Simulation summary

Q: What does SevenNet-l3i5 (machine-learned potential) give for orthorhombic Cu₂AlGaO₄ [No. 44]?
A: The G_VRH is 62.34 GPa, the aggregate Young's modulus Y (VRH) is 165.4 GPa, the highest Γ-point phonon frequency of the simulation cell is 737.5 cm⁻¹, the mixing energy relative to CuAlO₂ and CuGaO₂ in the P63/mmc structure is 5.501 meV/atom, the νH is 0.327 and the polycrystalline longitudinal elastic wave velocity vl is 6.605 km/s.